Simulation summary

crystalline Si<sub>3</sub>Ge (P-4m2) with 7.5×10²⁰ cm⁻³ of C impurities at 2.08% Si-site occupancy, ordered alloy, periodic array of neutral dopants, site beside 4 Si, at the undoped r2SCAN lattice, site symmetry -42m, no spin-orbit coupling by TASK on r²SCAN geometries (remark: not checked against measurements; another form is close in energy, and other methods may prefer it) => energy of the conduction valley at 0.33 of the way from Γ to Z relative to the band edge (undoped host) 0.254 eV, change on doping in the energy of the conduction valley at 0.33 of the way from Γ to Z relative to the band edge 0.037 eV
Si3Ge (P-4m2) with Sb on 6.25% of the Ge sites (7.5×10²⁰ cm⁻³), ordered alloy, periodic array of neutral dopants, at the undoped r2SCAN lattice, no spin-orbit coupling by HSE06 on r²SCAN geometries (remark: not checked against measurements) => energy of the conduction valley at 0.33 of the way from Γ to Z relative to the band edge (undoped host) 0.179 eV, change on doping in the energy of the conduction valley at 0.33 of the way from Γ to Z relative to the band edge 0.063 eV
crystalline Si<sub>3</sub>Ge (P-4m2) with 7.5×10²⁰ cm⁻³ of C impurities at 6.25% Ge-site occupancy, ordered alloy, periodic array of neutral dopants, at the undoped r2SCAN lattice, no spin-orbit coupling by TASK on r²SCAN geometries (remark: not checked against measurements) => energy of the conduction valley at 0.33 of the way from Γ to Z relative to the band edge (undoped host) 0.254 eV, change on doping in the energy of the conduction valley at 0.33 of the way from Γ to Z relative to the band edge -0.045 eV
crystalline Si<sub>3</sub>Ge (P-4m2) with 1.9×10²⁰ cm⁻³ of Sn impurities at 1.56% Ge-site occupancy, ordered alloy, periodic array of neutral dopants, at the undoped r2SCAN lattice, no spin-orbit coupling by TASK on r²SCAN geometries (remark: not checked against measurements) => energy of the conduction valley at 0.33 of the way from Γ to Z relative to the band edge (undoped host) 0.254 eV, change on doping in the energy of the conduction valley at 0.33 of the way from Γ to Z relative to the band edge 0.002 eV